Q: What does r²SCAN give for AlPtScSi (C2/m)?
A: The average Bader volume per Sc atom is 11.1 Å3, the average Bader volume per Pt atom is 27.9 Å3, the average Bader volume per Al atom is 11.0 Å3 and the average Bader volume per Si atom is 15.4 Å3.

Q: What does r²SCAN give for Ge2IrMnSr (I-4m2)?
A: The average Bader volume per Sr atom is 17.7 Å3, the average Bader volume per Mn atom is 13.1 Å3, the average Bader volume per Ir atom is 23.9 Å3 and the average Bader volume per Ge atom is 20.6 Å3.